Calculated properties

clean β-Si₃N₄(0001) slab, surface Si atom (bonded to 3 N and H; 0.4 Å below the adsorbate-free surface's top heavy atom) beside intact adsorbed B2H6, at a coverage of 0.67/nm² by r²SCAN+rVV10 (remark: the surface is metastable, as it has a lower form; at best metastable, as a reacted form is lower) → minimum bond distance r_min(Si–N) 1.61 Å, max. Si-N bond distance 1.77 Å, d(Si–H) 1.70 Å